* PtSnSi in R-3m: r²SCAN Pt-site V_zz -3.42 ×10²¹ V/m², asymmetry parameter of the electric field gradient at Pt 0.00
* OsCs4O4 in I4/m: r²SCAN Os-site V_zz 29.2 ×10²¹ V/m², asymmetry parameter of the electric field gradient at Os 0.00
* Au4La3Ca in I4/mmm: r²SCAN Au-site V_zz -1.20 ×10²¹ V/m², asymmetry parameter of the electric field gradient at Au 0.71
* AuSc2C in P6_3/mmc: r²SCAN Au-site V_zz 3.29 ×10²¹ V/m², asymmetry parameter of the electric field gradient at Au 0.00
* Sr3Au2P4 in C2/m: r²SCAN Au-site V_zz 36.9 ×10²¹ V/m², asymmetry parameter of the electric field gradient at Au 0.17, magnitude of the Au quadrupole coupling constant 488 MHz, highest Au NQR frequency 245 MHz
* In2IrSc8 in Immm: r²SCAN Ir-site V_zz -25.0 ×10²¹ V/m², asymmetry parameter of the electric field gradient at Ir 0.72, magnitude of the Ir quadrupole coupling constant 494 MHz, highest Ir NQR frequency 267 MHz
* CsTlHgCl4 in P21/m: r2SCAN+rVV10 Hg-site V_zz -19.0 ×10²¹ V/m², asymmetry parameter of the electric field gradient at Hg 0.04, magnitude of the Hg quadrupole coupling constant 178 MHz, highest Hg NQR frequency 88.9 MHz
* Ga3IrBa in Imma: r²SCAN Ir-site V_zz -10.9 ×10²¹ V/m², asymmetry parameter of the electric field gradient at Ir 0.55
* ZnPt2NiSc4 in R-3m: r²SCAN Pt-site V_zz 0.57 ×10²¹ V/m², asymmetry parameter of the electric field gradient at Pt 0.00
* AuCuF4 in I4/mcm: r²SCAN Au-site V_zz -16.6 ×10²¹ V/m², asymmetry parameter of the electric field gradient at Au 0.45
* Ir5Nb4Hf in P4/mmm: r²SCAN Hf-site V_zz -10.3 ×10²¹ V/m², magnitude of the Hf quadrupole coupling constant 840 MHz, highest Hf NQR frequency 180 MHz
* Gd2AuGe in Amm2: r²SCAN Au-site V_zz 20.4 ×10²¹ V/m², asymmetry parameter of the electric field gradient at Au 0.66, magnitude of the Au quadrupole coupling constant 270 MHz, highest Au NQR frequency 144 MHz